Cu3Ag2Sn in Amm2, +3.6% uniaxial strain along [100], other dimensions held
functional: DFT-r2SCAN
mean nearest-neighbor separation: 2.660 Å
shortest Cu–neighbor distance in the first coordination shell: 2.600 Å
largest Cu–ligand distance in the first coordination shell: 3.038 Å

ZrSiC2 in P3m1, #156, biaxially strained by +1.5% in the (0001) plane
functional: MACE-MPA-0 (machine-learned potential)
strain energy: 3.827 meV atom⁻¹
mean in-plane stress (negative in compression): 3.064 GPa